| crystal | system | theory | remark | highest harmonic vibrational frequency of H [cm^-1] | Bader charge of H [e] |
|---|---|---|---|---|---|
| interstitial H in amorphous InGaZnO4 of low density (4.75 g/cm³) | charge -1, with H bonded to Ga at 1.55 Å, and 2.55 Å from the nearest O | r²SCAN | a learned potential made the glass; this method's wavenumbers just missed their lab check | 1915 | -0.37 |